According to r²SCAN+rVV10, Sc-substituted polar orthorhombic Hf₀.₅Zr₀.₅O₂ with Sc on 6.25% of cation sites and 1.56% of the O sites vacant to compensate it ((111)-oriented film at -2% biaxial strain, single Hf₁₅Zr₁₅Sc₂O₆₃ special quasirandom structure) has a mean Bader charge of Sc of 2.11 e, a mean Bader charge of Hf of 2.72 e, a mean Bader charge of Zr of 2.68 e and a mean Bader charge of O of -1.35 e. According to r²SCAN+rVV10, ZrO₂ in the tetragonal P42/nmc structure with Sc replacing 6.25% of the cations, charge-balanced by vacancies on 1.56% of the O sites (in-plane lattice fixed to the polar phase's (111) plane at -3% biaxial strain, most stable orientation of this phase, one Zr₃₀Sc₂O₆₃ special quasirandom structure) (remark: the tetragonal cell is distorted, and is tetragonal only on average) has a mean Bader charge of Sc of 2.12 e, a mean Bader charge of Zr of 2.68 e and a mean Bader charge of O of -1.35 e.